* bixbyite In₂O₃, point defect Ga(In), charge +1, spin 1/2, on the In site with 6 O at a mean 2.18 Å, about C1 symmetry, nucleus: In with 6 O at 2.12 to 2.32 Å, 4.85 Å from the atom with the most spin: r²SCAN on HSE06 geometries quadrupole coupling eQVzz/h of ¹¹⁵In -96.5 MHz, net spin on the atom (in its Voronoi cell) 0.000 electrons